Calculated properties

orthorhombic IrCu$_{3}$Zn$_{4}$ (space group Pmma, No. 51) | r2SCAN meta-GGA | bare conduction-electron plasma energy E$_{p}$: 5.81 eV | unscreened plasma energy (minimum over polarisation directions): 4.67 eV | energy of the lowest-lying plasmon: 13.50 eV | localized surface plasmon resonance quality factor −ε$_{1}$/ε$_{2}$ at 633 nm: 0.85 | solar absorptivity of the opaque material: 29 % | daylight transmittance of a 10 nm film: 32 %
orthorhombic MnSn$_{3}$Se$_{4}$ (space group Cmmm, No. 65) | r2SCAN+rVV10 | Mn–Se nearest-neighbor distance: 2.78 angstrom | Sn–Se nearest-neighbor distance: 2.93 angstrom